First-principles data

Co2FeHf3 [P-3m1, No. 164], neutral Hf on the Fe site (Hf_Fe), 36-atom cell, from the pure elements by PET-OMat-S (machine-learned potential) -> defect formation energy 2.6 eV
ZrHfN [P3m1, No. 156] by mBEEF -> density of states within about 0.4 eV of the Fermi level 0.681 states/eV per atom
L12 Pt3Mn, Co at the Mn position (Co_Mn), 1 in 8 by r2SCAN (remark: doubtful) -> density of states within about 0.4 eV of the Fermi level 0.682 states/eV per atom
Mo2W3Ta3 [P-1, No. 2] by r2SCAN -> density of states within about 0.4 eV of the Fermi level 0.510 states/eV per atom
GaIn4As3N2 [C2/m, No. 12] by r2SCAN -> density of states within about 0.4 eV of the Fermi level 0.313 states/eV per atom
Mn5Si [P-62m, No. 189] by PET-OMat-S (machine-learned potential) -> volume 11 Å³ per atom
Sn2Zr8C4SbAs [Imm2, No. 44] by MACE-MPA-0 (machine-learned potential) -> bulk modulus 158 GPa
Al2SrAs2 [P63/mmc, No. 194] by r2SCAN+D3(BJ)-ATM -> theoretical band gap 0.4 eV
Ag4CdGe2S7 [Cc], Pd substituting for Ag (site 4 of 4), 1 in 8 by r2SCAN+rVV10 (remark: doubtful: it includes the strain energy of another functional's geometry) -> substitution energy 0.7 eV
HfNb3C2N2 [Cm] by mBEEF -> density of states within about 0.4 eV of the Fermi level 0.357 states/eV per atom
Cd2Ba4As3P [Cm, No. 8] by HSE06 -> volume 32 Å³ per atom
Pd3Te2 (010) [Ibam, No. 72], 10.9 Å film by PET-OMat-S (machine-learned potential) -> surface energy 0.3 J/m²
TiPSe (001) [Immm, No. 71], 12.0 Å film by LDA -> work function 5.4 eV
Zn4KP3 (11-20) [R-3m, No. 166], 8.0 Å film by LDA -> electron affinity 3.4 eV
VOF [P41212, No. 92] by LDA -> density of states within about 0.4 eV of the Fermi level 0.678 states/eV per atom, spin polarisation near the Fermi level 99.99 %, largest spin moment on one atom 2.135 μB
Mn2TaB4 [Immm, No. 71] by HSE06 -> density of states within about 0.2 eV of the Fermi level 0.188 states/eV per atom, spin polarisation near the Fermi level 11.17 %, largest spin moment on one atom 2.781 μB
InNa4Br5 (100) [I4/m, No. 87], 9.6 Å film by r2SCAN+D4 -> surface energy 0.2 J/m²
Ni9Nb2La [C2/m, No. 12], neutral missing Ni atom (v_Ni) (10-fold site), 36-atom cell, from the pure elements by PET-OMat-S (machine-learned potential) -> defect formation energy 1.8 eV
Al3La9O2 [P-3m1, No. 164] by r2SCAN+D3(BJ)-ATM -> density of states within about 0.4 eV of the Fermi level 0.847 states/eV per atom
AlRu4Ti3 [Pmmm, No. 47] by HSE06 -> density of states within about 0.4 eV of the Fermi level 0.286 states/eV per atom
La8P4Se2S [C2/m] by rev-vdW-DF2 (remark: doubtful: it includes the strain energy of another functional's geometry) -> energy of formation -1.7 eV per atom
Ge7S2Se3Te2 [Cm, No. 8], neutral F interstitial (F_i), 42-atom cell, from the pure elements by GAM (remark: doubtful: it includes the strain energy of another functional's geometry) -> defect formation energy -1.9 eV
Ni2PtCoSi5 [P3m1, No. 156], Ge at the Si position (Ge_Si) (site 5 of 5), 1 in 20 by r2SCAN+SOC -> density of states within about 0.4 eV of the Fermi level 0.364 states/eV per atom
AgZnCdTlS4 [I-4] by HSE06 -> energy of formation -0.5 eV per atom
β-TiAl2O5, Cr at the Ti position (Cr_Ti), 1 in 6 by r2SCAN -> net spin moment of the cell 2 μB, largest spin moment on one atom 1.708 μB
YGa6 [P4/nbm] by PBEsol -> lattice constant a 5.863 Å, lattice constant c 7.507 Å, density 6.528 g/cm³, mean distance to the nearest neighbour 2.562 Å, shortest distance between two atoms 2.420 Å [measured: a = 5.947, c = 7.549 Å (Ga6Pu type)]
AuZnGe [F-43m] by SOGGA11 -> density of states within about 0.4 eV of the Fermi level 0.272 states/eV per atom
PdCsC2N2Br [I4/mmm, No. 139] by SevenNet-0 (machine-learned potential) -> energy of formation -0.3 eV per atom
AuPd8Ca3 [Cm, No. 8] by r2SCAN -> density of states within about 0.4 eV of the Fermi level 0.536 states/eV per atom
MnPt3O8 [R-3m] by rVV10 (remark: not the ground state) -> volume 12 Å³ per atom
Pt2YCa [Fm-3m, No. 225], Al at the Pt position (Al_Pt), 1 in 16 by r2SCAN -> lattice constant a 6.951 Å, mean distance from the doped site to its 8 nearest neighbours 3.082 Å, change in volume per atom 0.951 %
Cu6Pd6La [C2/m, No. 12], neutral missing Pd atom (v_Pd) (site 1 of 3), 26-atom cell, from the pure elements by PBEsol -> defect formation energy 1.5 eV